Simulation summary

formula; symmetry; case; theory; calculated band gap [eV]
ordered BaZn3.5Cd0.5; P-4m2; -1% uniaxial deformation along [110]; r2SCAN; 0.00